Calculations on TiO2 in I4_1/amd, #141 (anatase, shear system (011)[100], all other stress components zero) with r²SCAN yield an elastic strain energy per atom at a shear strain of 1.4% of 0.4 meV per atom, an elastic strain energy per atom at a shear strain of 3.5% of 2.7 meV per atom, an elastic strain energy per atom at a shear strain of 7% of 11.0 meV per atom, an elastic strain energy per atom at a shear strain of 10.5% of 24.7 meV per atom, an elastic strain energy per atom at a shear strain of 12.2% of 33.6 meV per atom and an elastic strain energy per atom at a shear strain of 14% of 43.9 meV per atom.
Calculations on gaseous CdMe2 (name: dimethylcadmium) with G0W0@ωB97X-D3(BJ)//ωB97X-D3(BJ) yield a binding energy of occupied level 1, counted from the highest, with levels of like energy grouped of 9.1 eV.
With TASK, we obtain for near-interfacial O_i defect in an a-Al2O3/a-InGaZn4O7 stack (0.7 Å into the amorphous Al2O3 from interface 1, bonded to 1 Al + 3 Zn at charge +1, bonded to 1 Al + 1 Ga + 1 Zn at charge -2) (remark: one site in one model; a metastable level in HSE06; the glass itself may hold the carrier; not converged with the cell's size; the same calculation in HSE06 missed its lab check) a -1/-2 CTL referenced to the VBM of amorphous InGaZn4O7 of 0.48 eV.
Calculations on gaseous Y(iPr-fmd)3 (name: tris(N,N'-diisopropylformamidinato)yttrium) with ωB97X-D3(BJ) yield a Hirshfeld charge of the yttrium atom of 0.64 e and a Hirshfeld charge on each N,N'-diisopropylformamidinato ligand of -0.21 e.
With HSE06, we obtain for a vacancy of Si next to interstitial F in 4H-SiC in P63mc (in its lowest form at each charge) (remark: not checked against measurements) a shift of the defect formation energy on -1.5% hydrostatic volume change, q = -2, Fermi level pinned at the valence band maximum of 191 meV, a shift of the defect formation energy on +1.5% hydrostatic volume change, q = -2, Fermi level pinned at the valence band maximum of -197 meV, a change in defect formation energy at -2% biaxial strain in the (001) plane for charge state -2, with the Fermi level at the VBM of 185 meV, a change in defect formation energy at +2% biaxial strain in the (001) plane for charge state -2, with the Fermi level at the VBM of -682 meV, a formation enthalpy change of the defect in charge state -2 with uniaxial loading along [100] to -1% strain, preferred orientation, Fermi energy at the valence-band edge of -70 meV and a formation enthalpy change of the defect in charge state -2 with uniaxial loading along [100] to +1% strain, preferred orientation, Fermi energy at the valence-band edge of -181 meV.
Calculations on one CH4 molecule in amorphous As2Se3 (at one cell's bottleneck, in a ring of 6 As and 5 Se atoms, centred 2.08 Å from the nearest atom of the undisturbed glass, closest contact H to As 2.60 Å, at the transition state) with r²SCAN+rVV10 (remark: a learned potential made the glass; one of the path's saddles is unconfirmed, so the barrier may be too low; a lower path may be missing) yield a 7th highest harmonic frequency from the guest-only partial Hessian of 1320 cm-1, a 8th highest harmonic frequency from the guest-only partial Hessian of 1300 cm-1, a 9th highest harmonic frequency from the guest-only partial Hessian of 1290 cm-1, a 10th highest harmonic frequency from the guest-only partial Hessian of 490 cm-1, a 11th highest harmonic frequency from the guest-only partial Hessian of 330 cm-1 and a 12th highest harmonic frequency from the guest-only partial Hessian of 290 cm-1.
Calculations on a Be_Al-Y_Al pair in AlN (charge 0, spin 1/2, about C1 symmetry, nucleus: Al with 4 N at 1.85 to 1.92 Å, 1.92 Å from the atom with the most spin) with HSE06 (remark: the isotropic part lacks core polarization) yield an a_iso(²⁷Al) of -23.4 MHz and a ²⁷Al dipolar hyperfine coupling b (A∥ = a_iso + 2b) of 0.59 MHz.
Calculations on SiH3OCH(CH3)2 adsorbed on Si/Ti-terminated C54-TiSi2(131) (axes a < b < c) with rev-vdW-DF2 (remark: some starts fell apart, so it may be short-lived) yield a vibrational zero-point energy change accompanying adsorption of -0.02 eV, a total net Bader charge summed over the adsorbate atoms of -0.64 e, a ΔWF on adsorption, 1.11 nm² per adsorbate of -0.44 eV and a largest harmonic frequency of the adsorbed species of 3021 cm-1.
Calculations on V_O near the a-Al2O3/bixbyite-In2O3(001) interface (interface 2, depth 3.1 Å into a-Al2O3, 3 aluminum neighbors) with TASK (remark: one site in one model; shallow levels aren't counted; a lower structure may be missing) yield a charge state q of lowest formation energy for EF from VBM to CBM of bixbyite In2O3 of 2 e.
Calculations on acetic-acid-assisted hydrolysis of the Si-O bond in Si(OSiH3)3-OH, a cluster model of SiO2, in aqueous solution (3 additional explicit H₂O, etchant at 1 mol L⁻¹, alternative pathway (associative) rather than the lowest found) with ωB97M-V/C-PCM//B3LYP-D4 (remark: this method missed its lab check) yield a ΔG‡(25 °C, largest rise from reactants or any earlier minimum) of 82.4 kJ mol⁻¹.
Calculations on a La_Hf-N_O pair in monoclinic HfO2 (charge -1, spin 1/2, on the O site with 4 Hf at a mean 2.20 Å, about C1 symmetry, nucleus: O with 4 Hf at 2.11 to 2.32 Å, 2.58 Å from the atom with the most spin) with HSE06 (remark: this charge is never the stable one) yield a Np↑ − Np↓ in the atom's PAW sphere of 0.027 electrons.
Calculations on the reaction O-H* + O-Al(NMe2)2* → (O)2Al(NMe2)* + HNMe2 (later ligand exchange; following O-H* + Al(NMe2)3 → O-Al(NMe2)2* + HNMe2; the grafted Al is bonded to one O and one OH of the surface) on hydroxylated α-phase Al2O3(0001) at 15.3 bridging OH per nm² (slab area 1.37 nm² per cell) with rev-vdW-DF2//r²SCAN+rVV10 (remark: r2SCAN+rVV10 missed its lab check on barriers) yield a ΔE‡ from the start of the reaction path of 0.23 eV and a reverse activation energy relative to the adsorbed products of 0.53 eV.
Calculations on a single Ir adatom at a close-packed step on the Ag(100) surface with RPBE (remark: the adatom is metastable, as it's lower once it enters or rearranges the surface) yield a ΔE(terrace → step foot) of -0.346 eV.
With HSE06 on r²SCAN geometries, we obtain for a Zn atom (bonded to 4 O; 2.91 Å from the defect) at interstitial H (charge -1; as a hydroxyl; nearest metals Zn at 2.3 Å, Zn at 2.5 Å, Zn at 2.7 Å, In at 2.7 Å and In at 2.7 Å) in a-InZnO (In:Zn = 1:3) (remark: such values missed their lab check; a learned potential made the glass; it may ionize in a larger cell; metals trap two of the electrons, and in HSE06 such forms are almost never as stable as charge +1) a ⁶⁷Zn quadrupolar coupling constant C_Q of 30.6 MHz.
Calculations on vacancy-mediated Zn diffusion on the Ta sublattice in bcc Ta (path: the lowest for long-range travel) with RPBE (remark: a rival form or path lies close; the same calculation in PBEsol missed its lab check) yield a minimum eigenvalue of ΔPij = Pij(saddle) − ⟨Pij(ground state)⟩, averaged over orientations, P being the elastic dipole tensor (positive for expansion) of -2.5 eV, a second-largest eigenvalue of the migration dipole tensor P_sad − ⟨Pgs⟩, ground state averaged over its orientations, positive sign for dilation of 2.0 eV and a largest principal value of the saddle-point elastic dipole tensor relative to the orientationally averaged ground-state dipole tensor (positive for lattice expansion) of 2.5 eV.
Calculations on the reaction Ni(CH2CHCH2)(Cp)* → Ni(cyclo[CCHCHCHCH])(CH2CHCH2)* + H* on Si-terminated NiSi2(111) precovered with 7.8 Cl per nm² (cell cross-section 1.15 nm^2) with RPBE//rev-vdW-DF2 (remark: the surface itself rearranges; the layer rearranges into a higher form than its reference, and a lower one may exist; a lower path may have been missed) yield an Ea from the adsorbed reactant of 3.59 eV and a transition-state energy relative to the gas-phase reactant of 3.57 eV.
With binary-encounter-Bethe (BEB) theory on Hartree-Fock orbitals with an ωB97M-V threshold, we obtain for gaseous CuBr2 (name: copper dibromide) (remark: not checked against measurements) a kiz (Maxwellian, Te = 2 eV) of 3.1e-16 m³/s, a kiz (Maxwellian, Te = 3 eV) of 2.7e-15 m³/s and a kiz (Maxwellian, Te = 5 eV) of 1.7e-14 m³/s.
Calculations on CH3Cl on the mixed aluminum/ruthenium-terminated RuAl (110) surface with r²SCAN+rVV10//rev-vdW-DF2 (remark: the same calculation in rev-vdW-DF2 missed its lab check on binding energies; the slab's lower magnetic state isn't used) yield a G_ads (harmonic), 10 Pa, 200 °C of 0.30 eV, a G_ads (harmonic), 10 Pa, 300 °C of 0.52 eV and a G_ads (harmonic), 10 Pa, 400 °C of 0.73 eV.
Calculations on an O atom (bonded to 1 In and 2 Ga at 1.84 to 2.15 Å) (the higher in coupling of 2 such) in amorphous InGaZnO_x (In/Ga/Zn molar ratio 2/3/1) (quenched structure 7, no defects) with r²SCAN with semicore states (remark: such values missed their lab check; a learned potential made the glass) yield a ¹⁷O quadrupolar coupling constant C_Q of 4.60 MHz.
With HISS, we obtain for N on O's site with added H near the interface of amorphous Al2O3 on amorphous In3GaZn2O8 (6.9 Å into the amorphous In3GaZn2O8 from interface 1) (remark: one site in one model; a metastable level in HSE06; the glass itself may hold the carrier; includes a wider rearrangement of the stack; an unsure charge correction; its depth differs with its charge; the same calculation in HSE06 missed its lab check) a +5/+4 CTL referenced to the VBM of amorphous In3GaZn2O8 of 2.92 eV.
With r²SCAN, we obtain for RhSi in P2_13, #198 (B20 structure, shear plane (001), shear direction [100], other stress components held at zero) a lowest Christoffel eigenvalue ρv² over all propagation directions at 15.8% shear strain of 9.2 GPa.
Calculations on a recoiling Te atom in Sb2Te3 (tetradymite structure, PKA bonded to 6 Sb, 140-atom supercell at 0 K, r2SCAN+rVV10 lattice constants, recoil direction [0.09 0.91 -1 -0.23], 41° off the nearest bond direction, impact parameter 0.9 Å to the Te atom 4.3 Å ahead, single trajectory at a PKA energy of 17.2 eV) with r²SCAN molecular dynamics yield a PE at 7.4 fs, referenced to the perfect lattice of 0.30 eV, a PE at 11.87 fs, referenced to the perfect lattice of 0.80 eV, a PE at 16.41 fs, referenced to the perfect lattice of 1.62 eV, a PE at 23.5 fs, referenced to the perfect lattice of 3.45 eV, a PE at 36.8 fs, referenced to the perfect lattice of 6.81 eV and a PE at 53.2 fs, referenced to the perfect lattice of 7.11 eV.
Calculations on Nb_4 on the Ru(0001) surface with θ_H = 1 ML in fcc hollows with r²SCAN+rVV10 (remark: this method missed its lab check; reactions weren't searched for, so a lower one may exist) yield an energy of the configuration with broken surface bonds relative to the lowest-energy intact one of -4.77 eV.
Calculations on Al(CH3CH(CH2)CH3)2(iPr-amd) adsorbed on Al-terminated Ni2Al3(10-11) (iPr-amd: N,N'-diisopropylacetamidinate) with detailed balance with unit sticking on r²SCAN+rVV10//rev-vdW-DF2 (remark: the same calculation in rev-vdW-DF2 missed its lab check on binding energies; some starts fell apart, so it may be short-lived) yield a log10(kd/s⁻¹) for desorption at 200 °C of 3.6, a log10(kd/s⁻¹) for desorption at 300 °C of 6.8 and a log10(kd/s⁻¹) for desorption at 400 °C of 9.0.
Calculations on a Sc_Mg-Ti_Mg pair in MgO (charge 0, spin 3/2, about C2v symmetry, nucleus: O with 5 Mg at 2.09 to 2.12 Å and 1 Sc at 2.22 Å, 4.59 Å from the atom with the most spin, mean of 2 alike) with r²SCAN on HSE06 geometries (remark: in a test radical the isotropic part was over 25% off the all-electron value) yield an a_iso(¹⁷O) of -0.36 MHz and a uniaxial hyperfine constant b of the oxygen-17 nucleus (A∥ = a + 2b) of -0.28 MHz.
Calculations on gaseous La(NH2)(NMe2)2 (name: amidobis(dimethylamido)lanthanum) with PBE0-D3(BJ)//ωB97X-D3(BJ) (remark: not checked against measurements) yield a vertical ionization energy of 6.80 eV, an adiabatic IE of 6.51 eV, an electron affinity at the fixed neutral geometry of 0.23 eV, an electron affinity (adiabatic) of 0.32 eV and a vertical detachment energy (VDE) of the anion of 0.49 eV.
With HSE06 ΔSCF on r²SCAN geometries, we obtain for an In atom (neighbours O at 2.13, 2.15, 2.17, 2.19 and 2.46 Å; H at 1.84 Å; nearest metal In at 2.98 Å; 1.84 Å from the defect) at an O vacancy holding one H (charge +1; as H on metal; the missing O was bonded to 3 In and 2 Zn; nearest metals Zn at 1.9 Å, In at 2.1 Å, In at 2.5 Å, In at 2.7 Å and Zn at 2.7 Å) in a-InZnO (In:Zn = 1:2) (remark: not checked against measurements; a learned potential made the glass; without the cell's charged background, about 0.2 eV higher per unit of positive charge) an indium 3d core-level binding energy minus its mean value in the film without defects of -0.14 eV.
Calculations on the reaction CoCl2* → CoCl* + Cl* on Al/Co-terminated CoAl(110) precovered with 6.6 Cl per nm² (cell cross-section 0.91 nm^2) with optB88-vdW//rev-vdW-DF2 (remark: this method puts whole depositions too far uphill) yield a reaction energy at infinite separation of the adsorbed species of 0.21 eV.
Calculations on a B_Ge-P_Ge pair in Ge (at the measured lattice, charge 0, C3v symmetry, local vibrational mode: the highest of 4, 2-fold degenerate) with r²SCAN yield a Δω_harm (¹¹B→¹⁰B at defect B) of 23.3 cm-1.
Calculations on a Ga dangling bond (backed by three N) with added Cl near the interface of SiO2 on GaN(1-100) (0.6 Å into the GaN from interface 1) with HSE06 (remark: one site in one model) yield a net spin moment, q = +1 of 1 μ_B, a nearest-neighbor distance of the Cl atom, to Ga, charge state +1 of 2.290 Å, an IAO atomic charge of Cl for the defect in charge state +1 of 0.12 e and a largest Hirshfeld-projected spin on any one atom, an Cl atom, charge state +1 of 0.53 μ_B.
With PBEsol, we obtain for the band of the skeletal bend at N bonded to two C, Hf and Si (mixed with the skeletal bend at Si bonded to N and three Si; Hf-N stretch of N bonded to two C, Hf and Si; one mode per cell) at the reacting site after the step HfCp(NMe2)3 → Hf(C5H5)(NMe2)2* + NMe2* on clean Si(100)-p(2×2) with buckled dimers (supercell cross-section 1.2 nm²) (remark: not checked against measurements; the product may have lower forms; rough, from few k-points) an absolute IR intensity A per cell (E ∥ surface, both directions summed) of 100 km/mol.
Calculations on the bond scission of adsorbed CHCCHCHCC that gives CCCHCHCC* and H* on rhodium (100) with harmonic transition-state theory on optB88-vdW//rev-vdW-DF2 (remark: the same calculation in rev-vdW-DF2 missed its lab check on barriers) yield a log10 of the forward rate coefficient in s⁻¹ at 200 °C of 5.4, a log10 of the forward rate coefficient in s⁻¹ at 300 °C of 6.8, a log10 of the forward rate coefficient in s⁻¹ at 400 °C of 7.8 and a log₁₀(k_−1/s⁻¹), reverse step, per site with θ = 1 for each reacting adsorbate, T = 300 °C of 6.9.